{"compound": "tetragonal MoCo₄Al₅", "space_group": "P4/mmm", "system": "+1.2% equibiaxial strain in (001)", "method": "PET-OMat-S (machine-learned potential)", "strain energy [meV/atom]": 2.279, "average in-plane stress (tensile positive) [GPa]": 2.488}
{"compound": "alpha-Si3N4", "space_group": "P31c", "system": "+1.8% shear strain between [0001] and [11-20]", "method": "MACE-MPA-0 (machine-learned potential)", "strain energy [meV/atom]": 1.341, "shearing stress [GPa]": 2.246}
{"compound": "monoclinic Mg₃Sn₃Se₂Te₄", "space_group": "C2/m", "system": "under uniaxial strain of +3% in the [001] direction", "method": "SOGGA11", "strain energy [meV/atom]": 3.461, "uniaxial stress σ (positive in tension) [GPa]": 1.424}
{"compound": "orthorhombic ordered Ba₀.₅Sr₀.₅ZrO₃", "space_group": "Amm2", "system": "+2% equibiaxial strain in (100)", "method": "rigid-ion Morse (force field)", "remark": "doubtful", "strain energy [meV/atom]": 14.57, "average in-plane stress (tensile positive) [GPa]": 7.578}
{"compound": "monoclinic Bi₂Si₂O₇", "space_group": "C2/m", "system": "+1% equibiaxial strain in (001)", "method": "MACE-MPA-0 (machine-learned potential)", "strain energy [meV/atom]": 1.394, "average in-plane stress (tensile positive) [GPa]": 1.565}
{"compound": "rhombohedral N", "space_group": "R3̄c", "system": "shear strain of +2.4% between the [11̄00] and [112̄0] directions", "method": "rev-vdW-DF2", "strain energy [meV/atom]": 0.078, "shearing stress [GPa]": 0.037}
{"compound": "monoclinic Mo₃SSe₅", "space_group": "Cm", "system": "-0.75% equibiaxial strain in (001)", "method": "MACE-MPA-0+D3(BJ) (machine-learned potential)", "strain energy [meV/atom]": 1.002, "average in-plane stress (tensile positive) [GPa]": -1.107}
{"compound": "monoclinic ordered Cu₂ZnSi₀.₅Ge₀.₅S₄", "space_group": "C2", "system": "under uniaxial strain of +1% in the [010] direction", "method": "MACE-MPA-0 (machine-learned potential)", "strain energy [meV/atom]": 0.298, "uniaxial stress σ (positive in tension) [GPa]": 0.513}
{"compound": "tetragonal CuCd₂GaS₄", "space_group": "I4̄2m", "system": "under uniaxial strain of -0.5% in the [001] direction", "method": "MACE-MPA-0 (machine-learned potential)", "strain energy [meV/atom]": 0.075, "uniaxial stress σ (positive in tension) [GPa]": -0.215}
{"compound": "tetragonal Hg₃WN₄", "space_group": "I4̄2m", "system": "under uniaxial strain of +2% in the [001] direction", "method": "MACE-MPA-0 (machine-learned potential)", "strain energy [meV/atom]": 1.027, "uniaxial stress σ (positive in tension) [GPa]": 0.992}
{"compound": "α-TeO2", "space_group": "P41212", "system": "+2% uniaxial strain along [001], other dimensions held", "method": "TM", "strain energy [meV/atom]": 1.480, "uniaxial stress σ (positive in tension) [GPa]": 1.937}
{"compound": "orthorhombic Au₆InSb", "space_group": "Pmm2", "system": "under uniaxial strain of +1.5% in the [100] direction", "method": "PET-MAD-S 1.6 (machine-learned potential)", "remark": "doubtful: it relaxed to a cell whose proportions differ from the given one's by over 8%", "strain energy [meV/atom]": 0.408, "uniaxial stress σ (positive in tension) [GPa]": 0.435}
{"compound": "triclinic ordered Zn₀.₂Cd₀.₈S₀.₈Se₀.₂", "space_group": "P1", "system": "under uniaxial strain of -1% in the [010] direction", "method": "PBEsol", "strain energy [meV/atom]": 0.490, "uniaxial stress σ (positive in tension) [GPa]": -0.546}
{"compound": "tetragonal Cu₅AgP", "space_group": "P4/mmm", "system": "shear strain of +2.25% between the [110] and [001] directions", "method": "PET-OMat-S (machine-learned potential)", "strain energy [meV/atom]": 0.679, "shearing stress [GPa]": 0.717}
{"compound": "thortveitite-type In₂Ge₂O₇", "system": "-3.6% equibiaxial strain in (100)", "method": "PBEsol", "strain energy [meV/atom]": 17.80, "average in-plane stress (tensile positive) [GPa]": -6.047}
{"compound": "polar orthorhombic ZrO₂", "system": "+1.5% equibiaxial strain in (010)", "method": "rigid-ion Morse (force field)", "strain energy [meV/atom]": 8.174, "average in-plane stress (tensile positive) [GPa]": 7.366}
{"compound": "cubic Sr₄Ga₆O₁₂S", "space_group": "I4̄3m", "system": "+0.75% equibiaxial strain in (001)", "method": "PBEsol", "strain energy [meV/atom]": 0.401, "average in-plane stress (tensile positive) [GPa]": 0.512}
{"compound": "rhombohedral Sr₃Ta₂O₈", "space_group": "R3̄m", "system": "under uniaxial strain of -2% in the [11̄00] direction", "method": "MACE-MPA-0 (machine-learned potential)", "remark": "doubtful: the cells may differ in a second way, such as a distortion that only some of them made, so their differences needn't come from the stated change", "strain energy [meV/atom]": 0.445, "uniaxial stress σ (positive in tension) [GPa]": -1.732}
{"compound": "PuPt2Si2", "space_group": "P4/nmm", "system": "+1.5% biaxial strain in the (001) plane, other dimensions held", "method": "PET-OMat-S (machine-learned potential)", "remark": "not the ground state", "strain energy [meV/atom]": 7.342, "average in-plane stress (tensile positive) [GPa]": 4.291}
{"compound": "tetragonal Pd₇PbP₂", "space_group": "I4/mmm", "system": "-2.4% equibiaxial strain in (001)", "method": "PBEsol", "strain energy [meV/atom]": 16.23, "average in-plane stress (tensile positive) [GPa]": -6.502}
{"compound": "Ag4In4Se5S3", "space_group": "P1", "system": "-1% biaxial strain in the (001) plane", "method": "PET-OMat-S (machine-learned potential)", "strain energy [meV/atom]": 1.130, "average in-plane stress (tensile positive) [GPa]": -0.641}
{"compound": "RuIrNi3Al5", "space_group": "P4mm", "system": "+2% biaxial strain in the (001) plane", "method": "PBEsol", "remark": "doubtful", "strain energy [meV/atom]": 6.254}
{"compound": "β-tungsten oxide (W₁₀O₂₉)", "system": "shear strain of +3.6% between the [001] and [010] directions", "method": "PBEsol", "remark": "doubtful: the cells may differ in a second way, such as a distortion that only some of them made, so their differences needn't come from the stated change", "strain energy [meV/atom]": 3.284}
{"compound": "monoclinic LiCdI₃", "space_group": "C2/m", "system": "[100] axis strained by +1.6%, remaining dimensions unchanged", "method": "rev-vdW-DF2", "strain energy [meV/atom]": 0.549, "uniaxial stress σ (positive in tension) [GPa]": 0.296}